First-principles data

Crystal, Symmetry, Functional, Result
Tc2SBr2Cl4, C2/m, r2SCAN+rVV10, atomic volume 23.7 Å³ per atom
FeSi₂O₆, C2, r2SCAN+U, magnetic moment 0.44 μ_B/atom
Fe-Co-Al compound Fe₇Co₃Al₁₀, P4/mmm, r2SCAN+DMFT at 600 K with a fixed double counting, magnetic-ion share of the DMFT DOS at the gap edge where that share is smaller (0 if gapless or if a wide band sets the gap) 0.00 %
Ca₃Co₂O₅Br₂, Imm2, r2SCAN+U+rVV10, compression modulus 51 GPa
zirconium molybdenum oxide (ZrMoO₄), P-1, DFT-r2SCAN, atomic volume 11.5 Å³ per atom
yttrium gold oxide (YAuO₂), R-3m, DFT-r2SCAN, D_calc 8.00 g/cc; cohesive energy 5.75 eV/atom
Y₂(CN₂)₃, C2/m, DFT-r2SCAN, formation energy per atom -0.94 eV/atom
manganese gallium oxide (MnGa₃O₆), P-1, r2SCAN+U, atomic volume 10.8 Å³ per atom
iron ruthenium aluminum germanide (Fe₂Ru₄AlGe), R-3m, DFT-r2SCAN, D_calc 9.71 g/cc; formation energy with respect to competing phases -7 meV/atom; cohesive energy 5.57 eV/atom; Fermi-level density of states 0.73 per eV per atom
SrYMgZr2N5, R3m, AFQMC on the volume (with the RPA's size correction), bulk modulus K calculated with AFQMC 171 GPa; AFQMC equilibrium volume 13.31 Å³ per atom; auxiliary-field quantum Monte Carlo correction to the volume -0.4 %
barium copper nitride (BaCu₄N₂), P-1, DFT-r2SCAN, "highest magnetic moment on any atom 0.22 μ_B; Js 0.00 T; abs(P(EF)) 0.00 %; lowest energy among non-FM spin configurations, referenced to FM -32 meV per magnetic atom"
(100)-oriented L21 Co₂MnSi surface, -, r2SCAN+rVV10, γ_surf 2.96 J/m²
lanthanum beryllium silicide (LaBeSi₂), C2/m, DFT-r2SCAN, atomic volume 19.2 Å³ per atom
strontium gallium tin nitride (Sr₂GaSnN₃), Pnma, DFT-r2SCAN, formation energy per atom -0.62 eV/atom
Ir4Ge3, I-43d, DFT-r2SCAN, magnetic moment 0.00 μ_B/atom
Ru3Si, Pnma, DFT-r2SCAN, formation energy per atom -0.17 eV/atom
MgFeAlSbTe3, Pc, DFT-r2SCAN, D_calc 4.72 g/cc; formation energy with respect to competing phases 261 meV/atom; cohesive energy 3.03 eV/atom; Fermi-level density of states 0.30 per eV per atom
lead ruthenium oxide (PbRu₂O₆), P-31m, DFT-HSE06, magnetic moment 0.00 μ_B/atom
copper tantalum oxide (Cu₃TaO₄), P-1, DFT-r2SCAN, calculated band gap 1.06 eV
r-BS, R-3m, r2SCAN+rVV10, atomic volume 13.7 Å³ per atom
Ruddlesden–Popper Sr3Ti2O7, I4/mmm, DFT-r2SCAN, magnetic moment 0.00 μ_B/atom
Cr₂SeSI₂, P2₁/m, r2SCAN+rVV10, compression modulus 29 GPa
AlSi₃N₅, Cmc2₁, DFT-r2SCAN, D_calc 3.18 g/cc; formation energy with respect to competing phases 131 meV/atom; cohesive energy 5.84 eV/atom
bismuth iron oxide (Bi₄Fe₂O₉), P1, DFT-HSE06, calculated minimum direct band gap 3.00 eV